{"formula": "dissociative electron capture by gaseous CH2FCHF2 to give CHF2CHF + H⁻", "case": "parent molecule: 1,1,2-trifluoroethane", "xc": "ωB97M-V//ωB97X-D3(BJ)", "remark": "not checked against measurements", "thermochemical threshold Eth(0 K) [eV]": 3.50}
{"formula": "dissociative ionization of gaseous SnH2(OH) by electron impact to give SnH2 + OH⁺ + 2 e⁻", "xc": "r2SCAN-D4//ωB97X-D3(BJ)", "remark": "not checked against measurements", "thermochemical threshold Eth(0 K) [eV]": 15.85}
{"formula": "the gas-phase ion-pair formation e⁻ + SiH3I → SiH3⁺ + I⁻ + e⁻", "xc": "r2SCAN-D4//ωB97X-D3(BJ)", "remark": "not checked against measurements", "thermochemical threshold Eth(0 K) [eV]": 8.37}
{"formula": "gas-phase dissociative ionization e⁻ + YCl3(NCMe) → YCl2(NCMe)⁺ + Cl + 2 e⁻", "case": "NCMe: acetonitrile", "xc": "ωB97M-V//ωB97X-D3(BJ)", "remark": "not checked against measurements", "thermochemical threshold Eth(0 K) [eV]": 10.87}
{"formula": "the gas-phase ion-pair formation e⁻ + ZrCl(NH2)3 → ZrCl(NH2)2⁺ + NH2⁻ + e⁻", "xc": "B2GP-PLYP-D3(BJ)//ωB97X-D3(BJ)", "remark": "not checked against measurements", "thermochemical threshold Eth(0 K) [eV]": 10.04}
{"formula": "gas-phase dissociative ionization e⁻ + HfCpBr2 → HfBr2⁺ + Cp + 2 e⁻", "xc": "r2SCAN-D4//ωB97X-D3(BJ)", "remark": "not checked against measurements", "thermochemical threshold Eth(0 K) [eV]": 11.95}
{"formula": "dissociative ionization of gas-phase CH2ClI by electron impact to give CHClI⁺ + H + 2e⁻", "xc": "PBE0-D3(BJ)//ωB97X-D3(BJ)", "thermochemical threshold Eth(0 K) [eV]": 11.95}
{"formula": "gas-phase dissociative ionization e⁻ + SnMe3(OAc) → SnMe2(OAc)⁺ + CH3 + 2 e⁻", "xc": "B2GP-PLYP-D3(BJ)//ωB97X-D3(BJ)", "remark": "not checked against measurements", "thermochemical threshold Eth(0 K) [eV]": 8.77}
{"formula": "gas-phase dissociative electron attachment e⁻ + RhCp(CO)(OH2) → Rh(CO)(OH2) + Cp⁻", "xc": "B2GP-PLYP-D3(BJ)//ωB97X-D3(BJ)", "remark": "not checked against measurements", "thermochemical threshold Eth(0 K) [eV]": 1.20}
{"formula": "gas-phase electron-impact dissociative ionization RuOI2 + e⁻ → O⁺ + RuI2 + 2e⁻", "xc": "ωB97M-V//ωB97X-D3(BJ)", "remark": "not checked against measurements; a ground state's spin is unsure", "thermochemical threshold Eth(0 K) [eV]": 17.97}
{"formula": "GeH2⁻ formation from gaseous GeH2(OH2) by electron-induced dipolar dissociation with loss of H2O⁺", "xc": "ωB97M-V//ωB97X-D3(BJ)", "remark": "not checked against measurements", "thermochemical threshold Eth(0 K) [eV]": 11.95}
{"formula": "gas-phase dissociative ionization e⁻ + GaMe3(OMe2) → GaMe3 + Me2O⁺ + 2 e⁻", "xc": "ωB97M-V//ωB97X-D3(BJ)", "remark": "not checked against measurements", "thermochemical threshold Eth(0 K) [eV]": 10.27}